CH$_{3}$C(CH$_{2}$)CH$_{3}$ surface species on an Al$_{3}$Ti(110) slab with aluminum termination
functional: rev-vdW-DF2
zero-point energy change on adsorption: 0.01 eV
net Bader charge on the adsorbate: -0.07 e
work function change on adsorption (one adsorbate per 1.4 nm²): -0.46 eV
highest harmonic wavenumber of the adsorbate: 3119 cm-1

fluorine adatom on the silicon-terminated CoSi$_{2}$(111) surface
functional: rev-vdW-DF2
zero-point energy change on adsorption: 0.05 eV
net Bader charge on the adsorbate: -0.86 e
work function change on adsorption (one adsorbate per 1.12 nm²): 0.22 eV
highest harmonic wavenumber of the adsorbate: 609 cm-1

Al(CH3)2Cl adsorbed on Al-terminated γ-TiAl(110)
functional: rev-vdW-DF2
zero-point energy change on adsorption: 0.01 eV
net Bader charge on the adsorbate: -1.08 e
work function change on adsorption (one adsorbate per 1.37 nm²): 0.14 eV
highest harmonic wavenumber of the adsorbate: 3010 cm-1

H2 adsorbed on Mo(321)
functional: rev-vdW-DF2
zero-point energy change on adsorption: 0.09 eV
net Bader charge on the adsorbate: -0.19 e
work function change on adsorption (one adsorbate per 1.11 nm²): -0.03 eV
highest harmonic wavenumber of the adsorbate: 2406 cm-1

Al(N(CH3)2)Cl2 adsorbed on Al/Co-terminated CoAl(110)
functional: rev-vdW-DF2
remark: some starts fell apart, so it may be short-lived
zero-point energy change on adsorption: 0.02 eV
net Bader charge on the adsorbate: -0.24 e
work function change on adsorption (one adsorbate per 0.91 nm²): 0.09 eV
highest harmonic wavenumber of the adsorbate: 3017 cm-1

adsorbed AlH$_{2}$(N(CH$_{3}$)$_{2}$) on Al$_{3}$Ta(110) with Al termination
functional: rev-vdW-DF2
zero-point energy change on adsorption: 0.06 eV
net Bader charge on the adsorbate: -0.81 e
work function change on adsorption (one adsorbate per 1.4 nm²): -0.12 eV
highest harmonic wavenumber of the adsorbate: 3009 cm-1

cyclo-[C(C(CH$_{2}$)(CH$_{3}$))CHCHC(CH$_{3}$)CHCH] on Ru(10-11)
functional: rev-vdW-DF2
zero-point energy change on adsorption: -0.07 eV
net Bader charge on the adsorbate: -0.61 e
work function change on adsorption (one adsorbate per 1.59 nm²): -0.87 eV
highest harmonic wavenumber of the adsorbate: 3062 cm-1

CH$_{3}$NCH$_{2}$ on the Al-terminated (001) surface of θ-phase CuAl$_{2}$
functional: rev-vdW-DF2
zero-point energy change on adsorption: 0.05 eV
net Bader charge on the adsorbate: -1.62 e
work function change on adsorption (one adsorbate per 1.46 nm²): -0.25 eV
highest harmonic wavenumber of the adsorbate: 2976 cm-1